crystal; space group; system; theory; remark; result
Li2Pt; P6/mmm; -; PBE+SOC; -; "density of states N(E) averaged over approximately EF ± 0.2 eV 0.243 states/eV per atom; mean Fermi velocity ⟨vF⟩ 7.492 10⁵ m/s"
ZrSeTe; P3m1, #156; two-dimensional crystal, 4 layers; LDA (VWN); -; density of states N(E) averaged over approximately EF ± 0.2 eV 0.267 states/eV per atom
delta1-MoN; -; -; WC; -; "density of states N(E) averaged over approximately EF ± 0.2 eV 0.547 states/eV per atom; mean Fermi velocity ⟨vF⟩ 6.267 10⁵ m/s"
Ta4MoS10; Cm, #8; two-dimensional crystal, 1 layer; DFT (LDA); -; density of states N(E) averaged over approximately EF ± 0.2 eV 0.506 states/eV per atom
CsRb; -; (010) film, about 13 Å thick (on the ordered crystal's own axes); PW91; -; density of states N(E) averaged over approximately EF ± 0.2 eV 1.046 states/eV per atom
MoRu (11-20); P-6m2, #187; 4.1 Å film; optB88-vdW; -; density of states N(E) averaged over approximately EF ± 0.2 eV 1.341 states/eV per atom
Al3Ag (111); Pm-3m, #221; 18.8 Å film; RPBE+D3; doubtful; density of states N(E) averaged over approximately EF ± 0.2 eV 0.406 states/eV per atom
Cu6Zn (11-20); R-3m, #166; 3.8 Å film; DFT (PBEsol); -; density of states N(E) averaged over approximately EF ± 0.2 eV 0.353 states/eV per atom
RuPb2 (100); P4_2/mnm, #136; 13.5 Å film; PW91; doubtful; density of states N(E) averaged over approximately EF ± 0.2 eV 0.454 states/eV per atom
TiTaRu2; P4/mmm, #123; -; DFT (PBEsol); -; "density of states N(E) averaged over approximately EF ± 0.2 eV 0.838 states/eV per atom; mean Fermi velocity ⟨vF⟩ 2.938 10⁵ m/s"
hcp Cd; P63/mmc; (10-10) surface, 15.2 Å film; DFT (PBE); doubtful; density of states N(E) averaged over approximately EF ± 0.2 eV 0.341 states/eV per atom
PtPdSi2; Pmc2_1, #26; -; DFT (PBEsol); -; density of states N(E) averaged over approximately EF ± 0.2 eV 0.241 states/eV per atom
delta-NbNi3 (100); -; 4.2 Å film; DFT (PBEsol); -; density of states N(E) averaged over approximately EF ± 0.2 eV 0.931 states/eV per atom
Mn3Sn; -; (0001) film, about 8 Å thick, with Ti for the outermost Mn; DFT (r2SCAN); -; "density of states N(E) averaged over approximately EF ± 0.2 eV 0.799 states/eV per atom; spin polarization ratio near the Fermi energy 1.20 %; highest spin moment of any atom 2.706 Bohr magnetons"
Co2InSb; C2/m; (100) surface, 6.0 Å film; DFT (PBE); -; density of states N(E) averaged over approximately EF ± 0.2 eV 1.055 states/eV per atom
IrRhPd2 (010); C2/m, #12; 5.4 Å film; DFT (LDA); -; density of states N(E) averaged over approximately EF ± 0.2 eV 1.750 states/eV per atom
epsilon-Ti2N (100); -; 19.8 Å film; PBE+rVV10L; -; density of states N(E) averaged over approximately EF ± 0.2 eV 0.739 states/eV per atom
C49 TiSi2 (001); Cmcm, #63; 8.8 Å film; revPBE; -; density of states N(E) averaged over approximately EF ± 0.2 eV 0.333 states/eV per atom
Zr3CN2 (10-10); P-3m1, #164; 5.6 Å film; DFT (LDA); -; density of states N(E) averaged over approximately EF ± 0.2 eV 0.510 states/eV per atom
LaFeGe3 (100); I4mm, #107; 6.5 Å film; DFT (PBEsol); -; "density of states N(E) averaged over approximately EF ± 0.2 eV 0.800 states/eV per atom; spin polarization ratio near the Fermi energy -51.08 %; highest spin moment of any atom 1.953 Bohr magnetons"
Cu2Sb-type MnAlGe (100); P4/nmm, #129; 5.8 Å film; DFT (r2SCAN); -; "density of states N(E) averaged over approximately EF ± 0.2 eV 0.478 states/eV per atom; spin polarization ratio near the Fermi energy -33.48 %; highest spin moment of any atom 3.275 Bohr magnetons"
CuZnO2; Pmma, #51; -; r2SCAN+D3(BJ)-ATM; -; density of states N(E) averaged over approximately EF ± 0.2 eV 0.368 states/eV per atom
nisbite (NiSb2); -; (010) surface, 12.7 Å film; DFT (LDA); -; density of states N(E) averaged over approximately EF ± 0.2 eV 0.528 states/eV per atom
HfZrSe2Te2; P2/m, #10; -; rev-vdW-DF2; -; density of states N(E) averaged over approximately EF ± 0.2 eV 0.134 states/eV per atom